We ran r²SCAN+rVV10 with HSE06 band edges on TeO2 on WSe2 (remark: this method failed a lab check: barrier for holes) and found that its valence band offset of WSe2 with respect to TeO2 is 1.403 eV.